Computed values

ωB97X-D3(BJ) gives the silyl-transfer reaction TaBr5 + SiH2Cl2 → Ta(SiHCl2)Br4 + HBr in the gas phase a Ta-Si distance (new bond in the first product) of 2.55 Å, a Ta-Si Mayer bond order (new bond in the first product) of 0.86, a Hirshfeld charge on the Ta in the first product of 0.37 e, a H-Br distance (new bond in the second product) of 1.42 Å and a H-Br Mayer bond order (new bond in the second product) of 0.99.
PBE0-D3(BJ) gives gaseous Ta(SiCl3)Cl4 a Ta-Si distance (centre to ligand) of 2.644 Å, a shortest Ta-Cl distance (centre to ligand) of 2.244 Å, a longest Ta-Cl distance (centre to ligand) of 2.286 Å, an intrinsic atomic orbital charge on the central Ta of 1.13 e and a Bader charge on the central Ta of 2.29 e.